Sc3Pt2Ag3 in P-62m, (10-10) surface, 12.5 Å film
functional: HSEsol
remark: doubtful: it includes the strain energy of another functional's geometry
surface energy γ: 1.89 J/m^2

SrSnS2 in P21/m, (100) surface, 8.4 Å film
functional: PBEsol
surface energy γ: 0.50 J/m^2

(110)-oriented Y2PdAg surface in P4/mmm, 14.9 Å thick layer
functional: r2SCAN
surface energy γ: 1.04 J/m^2

sodium chromate (Na2CrO4) in I-42m, (100)-oriented surface, 8.3 Å thick layer
functional: PET-OMat-S (machine-learned potential)
surface energy γ: 0.28 J/m^2

(10-10)-oriented Zr6CuTe2 surface in P-62m, 13.1 Å thick layer
functional: PBEsol
surface energy γ: 1.47 J/m^2

(010)-oriented SnBiSe3 surface in P2_1/m, 4.0 Å thick layer
functional: WC
remark: doubtful: it includes the strain energy of another functional's geometry
surface energy γ: 0.39 J/m^2

(010)-oriented TiAl5 surface in C2/m, 4.3 Å thick layer
functional: PBEsol
surface energy γ: 1.07 J/m^2

MgPb4Se5 in C2/m, (010) surface, 8.4 Å film
functional: r2SCAN+rVV10+SOC
remark: doubtful: it includes the strain energy of another functional's geometry
surface energy γ: 0.42 J/m^2

(110)-oriented MgNb2Rh3 surface in P4/mmm, 8.2 Å thick layer
functional: HSE06
remark: doubtful: it includes the strain energy of another functional's geometry
surface energy γ: 2.08 J/m^2

FeCo3Pt in P21/m, (010) surface, 3.6 Å film
functional: r2SCAN
surface energy γ: 2.22 J/m^2

(11-20)-oriented Hf4SbAsP2 surface in P-6m2, 5.6 Å thick layer
functional: PBEsol
surface energy γ: 1.82 J/m^2

(101)-oriented Ga2Sn2Bi surface in I4/mmm, 11.2 Å thick layer
functional: PBEsol+D3(BJ)
remark: doubtful: it includes the strain energy of another functional's geometry
surface energy γ: 0.86 J/m^2

(11-20)-oriented Rb2MgFeH6 surface in P-3m1, 9.0 Å thick layer
functional: LAK
remark: doubtful: it includes the strain energy of another functional's geometry
surface energy γ: 0.41 J/m^2

IrPd5 in P-6m2, (11-20) surface, 8.2 Å film
functional: PET-MAD-S 1.6 (machine-learned potential)
surface energy γ: 1.85 J/m^2

(110)-oriented Ca2Ag surface in Pnma, 7.1 Å thick layer
functional: PBEsol
surface energy γ: 0.72 J/m^2

(110)-oriented Sn3Se4 surface in C2/m, 3.8 Å thick layer
functional: LDA
remark: doubtful: it includes the strain energy of another functional's geometry
surface energy γ: 0.52 J/m^2

(11-20)-oriented InAl3P2Sb2 surface in P3m1, 10.4 Å thick layer
functional: r2SCAN
surface energy γ: 0.56 J/m^2

(100)-oriented TiNi2Cu surface in Pmmn, 6.3 Å thick layer
functional: r2SCAN+rVV10
surface energy γ: 2.34 J/m^2

V2RhPd2 in I4/mmm, (110) surface, 7.6 Å film
functional: PET-OMat-S (machine-learned potential)
surface energy γ: 2.15 J/m^2

Sr2SbBr in I41/amd, (101) surface, 11.6 Å film
functional: LDA
surface energy γ: 0.52 J/m^2

(11-20)-oriented Zr6AlN surface in R-3, 4.2 Å thick layer
functional: r2SCAN
surface energy γ: 1.85 J/m^2

(110)-oriented La3Cu2Zn surface in P4/mmm, 7.7 Å thick layer
functional: rev-vdW-DF2
remark: doubtful: it includes the strain energy of another functional's geometry
surface energy γ: 0.95 J/m^2

(11-20)-oriented beta-strontium cyanamide surface, 5.9 Å thick layer
functional: HSE06
surface energy γ: 0.62 J/m^2

(11-20)-oriented Hf2InN surface in R3m, 6.4 Å thick layer
functional: PBEsol
surface energy γ: 1.91 J/m^2

(010)-oriented ZrAgAl surface in Cmcm, 8.0 Å thick layer
functional: LDA
remark: doubtful: it includes the strain energy of another functional's geometry
surface energy γ: 1.90 J/m^2

gadolinium disulfide (GdS2) in P2_1/c, (001)-oriented surface, 7.8 Å thick layer
functional: PET-OMat-S+D3(BJ) (machine-learned potential)
surface energy γ: 1.00 J/m^2

YSi2 in P6/mmm, (10-11) surface, 10.4 Å film
functional: PBEsol
surface energy γ: 0.75 J/m^2

NpOS in P4/nmm, (100) surface, 7.5 Å film
functional: MACE-MPA-0 (machine-learned potential)
surface energy γ: 0.86 J/m^2

(110)-oriented AgInBi surface in F-43m, 7.2 Å thick layer
functional: PBEsol+D3(BJ)
remark: doubtful: it includes the strain energy of another functional's geometry
surface energy γ: 0.86 J/m^2

(110)-oriented CuBiSF2 surface in Cmcm, 3.7 Å thick layer
functional: r2SCAN
surface energy γ: 0.21 J/m^2

(110)-oriented Ti2Ni2AlBi surface in I-42d, 6.2 Å thick layer
functional: HSE06
remark: doubtful: it includes the strain energy of another functional's geometry
surface energy γ: 1.87 J/m^2

cobalt(II) oxide (CoO) in P6_3mc, (10-10)-oriented surface, 11.7 Å thick layer
functional: r2SCAN
remark: not the ground state; doubtful: it includes the strain energy of another functional's geometry
surface energy γ: -0.44 J/m^2